Computed values

the NTaTi(1 1 0) surface (space group P4/nmm, No. 129) was studied in r²SCAN, where its vacuum work function equals 3.59 eV.